{"formula": "the gas-phase abstraction Rh(MeCp)(chd) + CH3 → Rh(cyclo[C(CH2)CHCHCHCH])(chd) + CH4", "case": "chd: 1,3-cyclohexadiene", "xc": "ωB97X-D3(BJ)", "r(C–H) of the reacting bond in the first reactant [angstrom]": 1.10, "Mayer bond order (MBO) of the reactive C–H bond in the first reactant": 0.96, "first reactant's Hirshfeld charge on rhodium [e]": 0.33, "reaction-centre C charge in the first reactant by Hirshfeld partitioning [e]": -0.11}
{"formula": "product complex of the gas-phase abstraction Ir(Me-amd)(CO)2 + OH → Ir(CH3NC(CH3)NCH2)(CO)2 + H2O", "case": "doublet; Me-amd: N,N'-dimethylacetamidinate", "xc": "ωB97X-D3(BJ)", "scissile C–H bond distance [angstrom]": 3.77, "C-H MBO (bond broken on reaction)": 0.00, "separation of the oxygen and hydrogen atoms between which the reaction forms a bond [angstrom]": 0.97, "O-H Mayer bond order (bond formed by the reaction)": 0.97}